dihafnium selenide [No. 58], wavelength: 633, thickness: 10 by r2SCAN+rVV10 -> minimum plasma frequency over polarization directions 1.60 eV, intermediate-to-maximum principal plasma frequency ratio 0.51, reflectance (633 nm) 51 %, localised surface plasmon Q factor (−ε_1/ε_2) for 633 nm light 0.00, CIE 1976 lightness (L*) 76, CIELAB a* 0.00
orthorhombic calcium hafnate [No. 62], (121)-oriented surface by r2SCAN+rVV10 -> γ_surf 1.7 J m⁻²
ThTa2O7 [No. 74], (110)-oriented surface by r2SCAN+rVV10 (remark: may be polar) -> γ_surf 2.3 J m⁻²
ordered Cd0.8Zn0.2Se [No. 82], temperature: 300 by Boltzmann equation in r2SCAN+rVV10 -> average lattice thermal conductivity at room temperature from the Boltzmann transport equation with r2SCAN 4.64 W/mK, lattice thermal conductivity along the least conductive direction at room temperature (BTE, r2SCAN) 4.07 W/mK, max-to-min anisotropy ratio of the phonon thermal conductivity at room temperature from r²SCAN BTE calculations 1.21, ⟨Γ/ω⟩ (phonon BTE, r2SCAN, 300 K) 2.41 %, off-diagonal fraction κ_OD/κ_L at room temperature (BTE, r2SCAN) 2.75 %
Ta2O5 [C2] by r2SCANh -> magnetic moment per atom 0.0 μB/atom
Cs2Pt3Se4 [No. 69], temperature: 300, mass of: Cs, mass: 300.0 by Boltzmann equation in r2SCAN, with Cs's mass set to 300 -> r2SCAN Boltzmann-transport lattice thermal conductivity κ_lat at room temperature, averaged over x, y and z, with the mass of one element artificially changed 1.64 W/mK, lattice thermal conductivity along the most conductive direction at room temperature (BTE, r2SCAN, atomic mass of one element changed) 2.44 W/mK, minimum over directions of the lattice thermal conductivity κ_l at room temperature from r2SCAN Boltzmann transport with mass substitution on one element 0.26 W/mK, κ_L,max/κ_L,min at room temperature (r²SCAN, BTE, mass of one element modified) 9.53, mean phonon thermal conductivity of the isotopically pure crystal at room temperature from the Boltzmann transport equation in r2SCAN, with the mass of one element altered 1.66 W/mK, average frequency-normalised phonon broadening at room temperature from Boltzmann transport in r2SCAN with a modified mass for one element 1.43 %
Hg2ZnS3 [No. 36] by derived from AMSET without the carriers' screening of phonons (r2SCAN's bands fitted to HSE06's, with spin-orbit coupling), and from the phonons' Boltzmann equation (r2SCAN) -> maximum n-type thermoelectric figure of merit at 600 K (κ_L scaled from 300 K) 0.379
cubic antiperovskite Mg3SbN by AMSET without the carriers' screening of phonons (r2SCAN's bands fitted to HSE06's, with spin-orbit coupling) -> hole mobility at 600 K (AMSET) 40 cm2/V·s, peak thermoelectric power factor (PF) for holes calculated with AMSET at 600 K 9.4 μW/(cm K²), AMSET-predicted Seebeck coefficient α at n_h = 10¹⁹ cm⁻³ and T = 600 K 305 μV K⁻¹, peak p-type ZT at 600 K with an assumed lattice thermal conductivity 0.39, hole mobility μ_h at 600 K along the second-highest-mobility axis (AMSET) 40 cm2/V·s, intrinsic hole–polar-phonon scattering rate at 600 K 111.5 per ps